RS-DDH gives Zn substituting for Mg (4-fold site) in Mg3BN3 in P63/mmc (4.17% Zn) a calculated widest gap near the Fermi level of 3.334 eV and a calculated gap between filled and empty levels of 3.334 eV.